Computed values

compound & symmetry & theory & density of states within about 0.4 eV of the Fermi level [states/eV per atom] \\
\hline
SnGe7C4 & P3m1 & GFN1-xTB (tight binding) & 0.104 \\